DFT results

Task: estimate the DFT-PBE result for substitutional N on the As site (N_As) in zinc blende gallium(III) arsenide (1 out of 16).
Answer: computed gap between the highest occupied and lowest unoccupied levels 0.169 eV

Task: estimate the PBE+D3 result for P substituting for Si (site 3 of 4) in 8H-SiC (space group P63mc) (4.17% P).
Answer: computed gap between the highest occupied and lowest unoccupied levels 0.000 eV

Q: What does DFT-r2SCAN give for Ga5AlN4As2 (space group P3m1, #156)?
A: The computed gap between the highest occupied and lowest unoccupied levels is 0.000 eV.

Task: estimate the PBE+D3(BJ) result for substitutional Sn on the In site (Sn_In) in zinc blende indium(III) phosphide (space group F-43m, #216) (doped with 12.5% tin).
Answer: computed gap between the highest occupied and lowest unoccupied levels 0.000 eV